{"compound": "MgPd5Al2", "space_group": "I4/mmm, #139", "method": "PET-MAD-S 1.6 (machine-learned potential)", "bulk modulus B_0 [GPa]": 124}
{"compound": "Be4ZnS5", "space_group": "I-4m2, #119", "method": "PET-OMat-S+D3(BJ) (machine-learned potential)", "bulk modulus B_0 [GPa]": 95}
{"compound": "SnSi5N8", "space_group": "F-43m, #216", "method": "GGA-PBEsol", "bulk modulus B_0 [GPa]": 275}
{"compound": "FePd6Ir", "space_group": "P4/mmm", "method": "MACE-MPA-0 (machine-learned potential)", "bulk modulus B_0 [GPa]": 188}
{"compound": "ZnTi2Te4", "space_group": "C2/m, #12", "method": "GGA-PBEsol", "bulk modulus B_0 [GPa]": 57}
{"compound": "Zr6NO", "space_group": "R-3, #148", "method": "PET-OMat-S (machine-learned potential)", "bulk modulus B_0 [GPa]": 127}
{"compound": "Pb5GeSe3S3", "space_group": "P4/mmm, #123", "system": "same cell size and shape as Pb5SnSe3S3", "method": "GGA-PBEsol", "bulk modulus B_0 [GPa]": 51}
{"compound": "NiGeO3", "space_group": "R-3, #148", "method": "rigid-ion Morse (force field)", "bulk modulus B_0 [GPa]": 200}
{"compound": "CsAlS2", "space_group": "C2/c", "system": "on the lattice of CsAlSe2", "method": "r²SCAN", "bulk modulus B_0 [GPa]": 10}
{"compound": "Co8Li3ZnGe4", "space_group": "I4/mmm", "method": "GGA-PBEsol", "bulk modulus B_0 [GPa]": 139}
{"compound": "Ni7Pd2", "space_group": "P-31m, #162", "method": "EAM (force field)", "bulk modulus B_0 [GPa]": 159}
{"compound": "HfMgTi2Sb2", "space_group": "I4mm, #107", "system": "same cell size and shape as HfMgTi2Bi2", "method": "GGA-PBEsol", "bulk modulus B_0 [GPa]": 67}
{"compound": "C4Br2F6Te", "space_group": "C2/c, #15", "method": "rVV10", "bulk modulus B_0 [GPa]": 11}
{"compound": "CdZn2SeTe2", "space_group": "P3m1, #156", "method": "r²SCAN", "bulk modulus B_0 [GPa]": 49}
{"compound": "B6Sb", "space_group": "R-3m, #166", "method": "GGA-PBEsol", "bulk modulus B_0 [GPa]": 167}
{"compound": "rock-salt KCl", "space_group": "Fm-3m", "experiment": "bulk modulus 17.4 GPa (NaCl structure, 298 K, adiabatic)", "method": "vdW-DF2", "bulk modulus B_0 [GPa]": 23}
{"compound": "MgVS2", "space_group": "C2/m, #12", "method": "r²SCAN", "bulk modulus B_0 [GPa]": 88}
{"compound": "BiCsSe2", "space_group": "R-3m, #166", "method": "GGA-PBEsol", "bulk modulus B_0 [GPa]": 35}
{"compound": "In3GaAlSb5", "space_group": "Imm2, #44", "method": "PET-MAD-S 1.6 (machine-learned potential)", "bulk modulus B_0 [GPa]": 45}
{"compound": "BaGe5", "space_group": "P6/mmm, #191", "method": "MACE-MPA-0 (machine-learned potential)", "bulk modulus B_0 [GPa]": 47}
{"compound": "Ni8Li", "space_group": "I4/mmm, #139", "method": "r²SCAN", "bulk modulus B_0 [GPa]": 174}
{"compound": "MgNbFeAl", "space_group": "F-43m, #216", "system": "same cell size and shape as MgNbRuAl", "method": "N12", "bulk modulus B_0 [GPa]": 104}
{"compound": "Cs2Rb2HgSb2", "space_group": "R-3m, #166", "method": "r²SCAN", "bulk modulus B_0 [GPa]": 11}
{"compound": "Ca2CdO3", "space_group": "Immm, #71", "method": "MACE-MPA-0 (machine-learned potential)", "bulk modulus B_0 [GPa]": 106}
{"compound": "Ba2OTe", "space_group": "P4/nmm, #129", "method": "GGA-PBEsol", "bulk modulus B_0 [GPa]": 39}
{"compound": "Ta6PtAl2", "space_group": "P-62m, #189", "method": "MACE-MPA-0 (machine-learned potential)", "bulk modulus B_0 [GPa]": 213}
{"compound": "K5AuP2", "space_group": "R-3m, #166", "method": "HSE", "bulk modulus B_0 [GPa]": 22}
{"compound": "Na2YLaTe4", "space_group": "P2/m, #10", "method": "GGA-PBEsol", "bulk modulus B_0 [GPa]": 30}
{"compound": "Hf2Zr2C3O", "space_group": "R-3m, #166", "method": "GGA-PBEsol", "bulk modulus B_0 [GPa]": 230}
{"compound": "Ti6Ga2O", "space_group": "Fm-3m, #225", "method": "MACE-MPA-0 (machine-learned potential)", "bulk modulus B_0 [GPa]": 153}
{"compound": "Y4Ir7Pb6", "space_group": "Im-3m", "system": "on the lattice of Y4Ir7Ge6", "method": "GGA-PBEsol", "bulk modulus B_0 [GPa]": 318}
{"compound": "MnCo5", "space_group": "Cmmm", "method": "PET-OMat-S (machine-learned potential)", "bulk modulus B_0 [GPa]": 119}